DFT (r2SCAN) gives Mn$_{3}$Fe$_{4}$ intermetallic (R3m, #160) (remark: not the ground state; doubtful) a volume of 13 Å³/atom.

DFT (r2SCAN) gives the palladium nickel antimonide Pd$_{2}$NiSb$_{6}$ (P$\bar{3}$1m, #162) a volume of 23 Å³/atom.

MACE-MPA-0 (machine-learned potential) gives BaAu$_{2}$GaAl intermetallic (P4/nmm, #129) a volume of 24 Å³/atom.

r2SCAN+rVV10 gives CaCoF4 (I41/a) a volume of 12 Å³/atom.

DFT (LDA) predicts that SnSi$_{3}$CGe$_{3}$ (R3m, #160) has a volume of 19 Å³/atom.

DFT (PBEsol) gives the yttrium scandium indium nitride YSc$_{2}$In$_{2}$N$_{5}$ (C2/m, #12) a volume of 12 Å³/atom.

MACE-MPA-0 (machine-learned potential) gives CrPd$_{2}$Au$_{6}$ intermetallic (C2/m, #12) (remark: not the ground state) a volume of 17 Å³/atom.

DFT (LDA) predicts that YRhZn$_{2}$Cd$_{2}$ intermetallic (Imm2, #44) has a volume of 17 Å³/atom.

PET-OMat-S (machine-learned potential) predicts that Ag$_{2}$HPS$_{4}$ (P1, #1) has a volume of 21 Å³/atom.

DFT (r2SCAN) predicts that ScMn$_{2}$Al$_{4}$ intermetallic (I4/mmm, #139) (remark: doubtful) has a volume of 16 Å³/atom.

hybrid DFT (HSE06) gives IrRu3Cu2 (P-3m1) a volume of 13 Å³/atom.

DFT (PBEsol) gives the cesium gallium bismuth hydride CsGaBiH (P3m1, #156) a volume of 29 Å³/atom.

DFT (PBEsol) predicts that the hafnium chromium zinc nitride HfCr$_{3}$Zn$_{2}$N$_{2}$ (Cm, #8) has a volume of 12 Å³/atom.

DFT (r2SCAN) gives Al2Si2O7 (C2/m) a volume of 10 Å³/atom.

DFT (PBEsol) predicts that BaSrSn2O4 (Pmm2) has a volume of 22 Å³/atom.

PET-OMAD-S (machine-learned potential) predicts that NbRu<sub>2</sub>Ta<sub>2</sub>W (Cmmm) has a volume of 16 Å³/atom.

r2SCAN+D3(BJ) gives Pt$_{2}$S$_{3}$Se (P2$_{1}$/m, #11) a volume of 19 Å³/atom.

SevenNet-0 (machine-learned potential) gives the magnesium nickel oxide MgNiO$_{3}$ (Pnma, #62) a volume of 9 Å³/atom.

SevenNet-l3i5 (machine-learned potential) predicts that TaNb$_{2}$Mo$_{3}$ intermetallic (Cmm2, #35) has a volume of 17 Å³/atom.

DFT (r2SCAN) predicts that the rubidium silver rhodium chloride Rb$_{2}$AgRhCl$_{6}$ (P$\bar{3}$m1, #164) has a volume of 28 Å³/atom.

DFT (r2SCAN) predicts that Nb$_{2}$Pt$_{3}$ intermetallic (Immm, #71) has a volume of 16 Å³/atom.

DFT (PBEsol) gives the calcium nickel aluminum silicide Ca$_{3}$NiAl$_{3}$Si$_{2}$ (P$\bar{6}$2m, #189) a volume of 19 Å³/atom.

HSE12s predicts that Ba$_{2}$Pt$_{2}$Ga$_{2}$SnPbGe$_{2}$ (C2, #5) has a volume of 24 Å³/atom.

DFT (PBEsol) predicts that Mn4AgAu3Cu4Al4 (P-43m) has a volume of 14 Å³/atom.

DFT (r2SCAN) gives Sr4Ni4Sn2Si5Ge (Cm) a volume of 20 Å³/atom.

DFT (PBEsol) gives Fe4Pt3CuNi (Cm) a volume of 13 Å³/atom.

PET-OMAD-S+D3(BJ) (machine-learned potential) gives Mg$_{4}$Ga$_{2}$BiSbN$_{8}$ (Pm, #6) a volume of 13 Å³/atom.

DFT (PBEsol) predicts that Sr$_{2}$RhGa$_{6}$ intermetallic (P$\bar{3}$m1, #164) has a volume of 20 Å³/atom.

r2SCAN+rVV10 predicts that RuRhNi$_{2}$ intermetallic (I$\bar{4}$m2, #119) has a volume of 12 Å³/atom.

SevenNet-l3i5 (machine-learned potential) gives Ta$_{3}$Al intermetallic (Cmcm, #63) a volume of 18 Å³/atom.

SevenNet-0 (machine-learned potential) gives the hafnium platinum aluminum germanide Hf$_{3}$PtAl$_{3}$Ge$_{2}$ (P$\bar{6}$2m, #189) a volume of 17 Å³/atom.

DFT (PBEsol) predicts that Ag$_{2}$TeS (Cmc2$_{1}$, #36) has a volume of 24 Å³/atom.